| crystal | system | method | remark | result |
|---|---|---|---|---|
| reaction Al(C2H5)(Cp)* → Al(C2H5)* + (Cp)* on Al/Co-terminated CoAl(110) | - | harmonic transition-state theory on optB88-vdW//rev-vdW-DF2 | the same calculation in rev-vdW-DF2 missed its lab check on barriers; an adsorbate's ring lies on the surface, and has nearly left its metal | 200 °C forward rate constant, log10(k/s⁻¹) 9.2; 300 °C forward rate constant, log10(k/s⁻¹) 10.0; 400 °C forward rate constant, log10(k/s⁻¹) 10.5 |
| gas-phase dissociative electron attachment e⁻ + BMe2(SiMe3) → BMe(SiMe3) + CH3⁻ | - | r²SCAN-D4//ωB97X-D3(BJ) | not checked against measurements | 0 K thermochemical limit for the reaction 4.04 eV |
| α-cristobalite SiO$_{2}$ (101) with silanol number α$_{OH}$ = 4.9 nm⁻² (single silanols) | C atom (in a molecule with no bond to the surface; bonded to 3 H and N; one of 4 alike) of intact adsorbed Mo(NtBu)2(NMe2)2, θ = 0.61 nm⁻² | HSE06 ΔSCF on r²SCAN+rVV10 geometries | its lab check passed, but had no case like this | C 1s binding energy (referenced to the vacuum level of the adsorbate-free surface, calibrated to one measured line) 291.27 eV |
| cyclo[CH$_{2}$CH$_{2}$CH$_{2}$CH$_{2}$CHCH]_ads → cyclo[CH$_{2}$CH$_{2}$CH$_{2}$CHCHCH]_ads + H_ads at the iridium (100) surface | - | rev-vdW-DF2 | this method missed its lab check | activation energy (E$_{a}$) relative to the adsorbed reactant state 0.24 eV; transition-state energy referenced to the vapour-phase reactant -1.55 eV |
| a-Ga-Zn-O (cation ratio Ga:Zn = 1:5) | O atom (bonded to 1 Ga and 3 Zn; 2.82 Å from the defect) at interstitial H (charge -1; as H on metal; nearest metals Zn at 1.6 Å, Zn at 1.7 Å, Zn at 2.7 Å, Zn at 2.9 Å and Zn at 3.0 Å) | HSE06 on r²SCAN geometries | such values missed their lab check; a learned potential made the glass; usually not the lowest form at this charge; includes a lasting rearrangement of the glass | ¹⁷O quadrupolar coupling constant C_Q -2.88 MHz |
| Sn atom inserted into amorphous Ta$_{40}$W$_{35}$Si$_{25}$ | relaxed from the largest voids, site-averaged | PBEsol on r²SCAN geometries | the same calculation in r2SCAN missed its lab check; a learned potential made the glass; an estimate, as the glass settled further at some sites; single hops understate the barrier to diffusion | E$_{sol}$ at the TS of the minimum-barrier hop (vs. bulk Sn) 3.57 eV |
| Ge,Ce-codoped polar orthorhombic ZrO$_{2}$ (Pca2₁) with 3.12% Ge and 3.12% Ce on the cation sites | zero external stress, single Zr$_{30}$GeCeO$_{64}$ SQS cell, concerted ferroelectric switching via tetragonal geometry | r²SCAN | the same calculation in r2SCAN+rVV10 missed its lab check; real films switch at far lower fields | intrinsic E$_{c}$ from the steepest slope of the path (forward) 6.5 MV/cm; intrinsic coercive field from the maximum slope of the switching path, backward 6.2 MV/cm |
| I/Rh(100) with 10.5 I atoms nm⁻² adsorbed on the originally clean surface | cell area 1.15 nm² | r²SCAN+rVV10 | a rebuilt layer, which a real surface needn't reach; its electronic state is in doubt; r2SCAN+rVV10's magnetism here may be an artefact | average Bader charge, before surface modification, on surface Rh atoms that receive 2 added I -0.04 e; final-state mean Bader charge of surface rhodium bonded to 2 added I 0.01 e; pre-modification average Rh–Rh back-bond distance (bonds that remain unbroken) at surface Rh sites that bind 2 added I 2.649 Å; d$_{bb}$(Rh–Rh), mean over intact back bonds, after modification, surface Rh bonded to 2 added I 2.671 Å |